{"compound": "Ga4Al2N3P3", "space_group": "P3m1", "system": "neutral antisite P on the N sublattice (site 1 of 3), periodic cell with 36 atoms", "method": "DFT (PBE)", "avg. 1NN radial relaxation around the defect (+ outward, − inward) [Å]": 0.300, "largest atomic shift in the host crystal [Å]": 0.349}
{"compound": "SrCu2Ga", "space_group": "R-3m", "method": "DFT (PBE)", "remark": "doubtful: it includes the strain energy of another functional's geometry", "E_f [eV atom⁻¹]": -0.25}
{"compound": "LaTi2TaO8", "space_group": "I-4m2", "system": "Sb replacing Ti (site 1 of 2), on 1 of 6 sublattice sites", "method": "PET-OMat-S (machine-learned potential)", "ΔE_sub [eV]": 6.84}
{"compound": "Ge2CO2", "space_group": "I-4m2", "system": "F replacing O, ε_biaxial = -0.5%, strain plane (001) in the ordered-cell basis, doping level 1/10", "method": "SevenNet-l3i5+D3(BJ) (machine-learned potential)", "ΔE_sub [eV]": 0.31}
{"compound": "Hg5Se2Te3", "space_group": "C2", "method": "Stillinger-Weber (force field)", "isotropic shear modulus μ (Hill approximation) [GPa]": 15.82, "Young's modulus E in the Hill approximation [GPa]": 42.54}
{"compound": "(111)-oriented L12 Cu3Au surface", "space_group": "Pm-3m", "system": "4.4 Å thick", "method": "r2SCAN meta-GGA", "work function Φ [eV]": 4.81}
{"compound": "InAlO3", "space_group": "P63/mmc", "system": "neutral In interstitial, 30-atom cell, from the pure elements", "method": "DFT (PBE)", "remark": "doubtful: it includes the strain energy of another functional's geometry", "E_f [eV]": 7.85}
{"compound": "SnGeSb2Te5", "space_group": "Cm", "method": "PET-MAD-S 1.6 (machine-learned potential)", "wavenumber of the lowest-lying optical phonon at the Brillouin zone centre (negative if imaginary) [cm^-1]": -93.01}
{"compound": "NbWC", "space_group": "P3m1", "system": "Fe replacing W, on 1 of 9 sublattice sites", "method": "SevenNet-0 (machine-learned potential)", "ΔE_sub [eV]": 1.01}
{"compound": "(001)-oriented cubic ScN surface", "system": "20.3 Å thick", "method": "DFT (PBE)", "surface energy γ [J/m^2]": 1.18}
{"compound": "fluorite-type TiH2", "system": "neutral Ti vacancy defect, Ti-rich environment, 48 atoms per supercell", "method": "r2SCAN+rVV10", "remark": "doubtful: it includes the strain energy of another functional's geometry", "E_f [eV]": 2.33}
{"compound": "YCuAsP", "space_group": "P4/nmm", "system": "Hf replacing Y, on 1 of 8 sublattice sites", "method": "r2SCAN meta-GGA", "DOS within ~0.4 eV of EF [states/eV per atom]": 0.163}
{"compound": "GaBAl6P8", "space_group": "P1", "method": "DFT-LDA", "cell volume per atom [Å^3/atom]": 18.8}
{"compound": "(001)-oriented rock-salt GaN surface", "space_group": "Fm-3m", "system": "6.4 Å thick", "method": "revPBE+D3(BJ)", "surface energy γ [J/m^2]": 1.59}
{"compound": "AlIn3S6", "space_group": "R3", "method": "MACE-MPA-0 (machine-learned potential)", "cell volume per atom [Å^3/atom]": 21.3}
{"compound": "Ti2Pt2GeSi", "space_group": "R3m", "system": "(11-20) surface, 4.2 Å film", "method": "AM05", "computed VBM–CBM gap [eV]": 0.00}
{"compound": "Mo4S4SeTe3", "space_group": "Pm", "method": "PBE+D3(BJ)", "computed widest gap in the density of states around EF [eV]": 0.645, "computed HOMO-LUMO gap [eV]": 0.645}
{"compound": "(0001)-oriented Ni3Sn surface", "space_group": "P6_3/mmc", "system": "6.3 Å thick", "method": "PET-OMat-S (machine-learned potential)", "surface energy γ [J/m^2]": 1.39}
{"compound": "Sr2LaRuO6", "space_group": "R-3", "system": "neutral O vacancy defect, 30-site supercell, all Δμ = 0 relative to the elemental phases", "method": "DFT (PBEsol)", "remark": "not the ground state", "E_f [eV]": 3.33}
{"compound": "B2 CoAl", "space_group": "Pm-3m", "system": "(110) surface, 5.9 Å film", "method": "DFT-LDA", "surface energy γ [J/m^2]": 2.58}
{"compound": "Zr2N2ClBr", "space_group": "R3m", "method": "DFT-LDA", "second-order elastic constant C13 [GPa]": 19.42, "second-order elastic constant C33 [GPa]": 51.07, "second-order elastic constant C44 [GPa]": 10.90, "VRH Poisson's ratio": 0.302}
{"compound": "NaTlO2", "space_group": "R-3m", "system": "neutral Cu interstitial, 28-atom cell", "method": "r2SCAN meta-GGA", "largest atomic shift in the host crystal [Å]": 0.689}
{"compound": "Nb", "system": "(110)-oriented slab, film thickness ~9 Å", "method": "DFT (PBE)", "a-axis lattice constant [Å]": 3.303, "b-axis lattice constant [Å]": 4.671, "mean nearest-neighbour distance [Å]": 2.770, "vertical distance between the top and bottom atoms [Å]": 6.817}
{"compound": "(100)-oriented WTiSi2 surface", "space_group": "Imm2", "system": "9.3 Å thick", "method": "DFT (PBEsol)", "surface energy γ [J/m^2]": 2.38}
{"compound": "(110)-oriented CdTe surface", "system": "18.4 Å thick", "lab value": "bulk CdTe (sphalerite, F-43m): band gap 1.5 eV (at Γ)", "method": "HSE06@PBE", "computed VBM–CBM gap [eV]": 1.84}
{"compound": "Sr2CuO4", "space_group": "I4/mmm", "system": "(001) surface, 6.0 Å film", "method": "MACE-MPA-0 (machine-learned potential)", "surface energy γ [J/m^2]": 0.52}
{"compound": "TaMoTe4", "space_group": "P-6m2", "system": "neutral O interstitial, 24-site supercell, all Δμ = 0 relative to the elemental phases", "method": "rev-vdW-DF2", "E_f [eV]": -2.53}
{"compound": "TaNbN2", "space_group": "P-6m2", "system": "(11-20) surface, 5.9 Å film", "method": "DFT-LDA", "remark": "doubtful: it includes the strain energy of another functional's geometry", "surface energy γ [J/m^2]": 3.55}
{"compound": "InGaAl2O6", "space_group": "R3", "system": "neutral antisite Ga on the Al sublattice (site 2 of 2), periodic cell with 40 atoms", "method": "optB88-vdW", "computed widest gap in the density of states around EF [eV]": 3.094, "computed HOMO-LUMO gap [eV]": 3.094}
{"compound": "(11-20)-oriented YLuO3 surface", "space_group": "P3m1", "system": "7.3 Å thick", "method": "DFT (PBE)", "CBM depth below vacuum [eV]": 1.79}
{"compound": "PbGeCSi", "space_group": "P3m1", "system": "Sb replacing Ge, x_Sb = 25%", "method": "DFT (PBEsol)", "a-axis lattice constant [Å]": 3.843, "c [Å]": 6.408, "average nearest-neighbor distance at the 3-coordinate dopant site [Å]": 2.549, "volume change per atom [%]": 4.195}
{"compound": "(110)-oriented AlSb surface", "system": "19.6 Å thick", "method": "LAK", "remark": "doubtful: it includes the strain energy of another functional's geometry", "surface energy γ [J/m^2]": 0.68}